At the r2SCAN+rVV10 level, ZnMe2 adsorbed on bare Co(0001) (coverage 1.19 per nm², intact) (remark: this method missed its lab check; at best metastable, as a reacted form is lower in r2SCAN+rVV10) shows an adsorbate binding energy Eb (more negative = stronger binding) of -1.07 eV.
According to vdW-DF2, pyridine adsorbed on W(110), with half a layer of O in threefold hollows (2×1) (non-dissociative adsorption, θ = 0.88 nm⁻²) (remark: not checked against measurements) has an adsorbate binding energy Eb (more negative = stronger binding) of -0.90 eV.